CuF4Sb (Cmmm, #65), at 8 GPa by PBE+rVV10L (remark: doubtful) => density of states within about 0.2 eV of the Fermi energy 0.485 states/eV per atom